Calculations on the vacancy–phosphorus complex (V_Si–P_Si) in alpha-quartz SiO₂ (space group P3₂21) (lowest-energy structure taken separately for each charge) with HSE06 (remark: depends on the cell's size; the supercell may bias an open shell's anisotropy; not checked against measurements) yield a lowest principal value of the elastic dipole tensor for q = +1, EF = E_VBM (positive = expansive) of -30.5 eV, a median eigenvalue of Pij for q = +1 and EF = Ev (positive = lattice expansion) of -2.3 eV and a largest principal elastic dipole component, q = +1, Fermi level referenced to and set at the VBM (positive sign for lattice dilation) of 9.6 eV.

Calculations on thermal ALD of ZrSi2 on Si-terminated ZrSi2(021) (axes c < a < b) from Zr(N(CH3)2)4, then SiH3N(CH3)2 (doses: 10 Pa for 2 s then 100 Pa for 10 s, with 5 s purges) with a mean-field microkinetic model on RPBE//rev-vdW-DF2 (worse than guessing on published processes) (remark: this model missed its lab check; growth from the precursor alone may be false; the model has no sink for the precursor's carbon, so any that stays limits growth; no growth of ZrSi2; that may be false, as this functional puts deposition too far uphill) yield a net Si GPC at 100 °C of 0.00 atoms/nm², a net Zr GPC at 100 °C of 0.00 atoms/nm², a net Si GPC at 200 °C of 0.00 atoms/nm², a net Zr GPC at 200 °C of 0.00 atoms/nm², a net Si GPC at 300 °C of 0.00 atoms/nm² and a net Zr GPC at 300 °C of 0.00 atoms/nm².